Formula  System  Theory  Remark  Potential energy U, with U = 0 for the slab at rest and the projectile infinitely far away [eV]
bare Pt(111) surface  one impact of a neutral 14.3 eV Xe atom, projectile launched 45° from the normal, aimed to miss one top-layer platinum atom by 1.37 Å and another by 0.74 Å, 0 K substrate, taken when the projectile feels the strongest force  RPBE on r2SCAN geometries  not checked against measurements; one trajectory, not a mean  5.96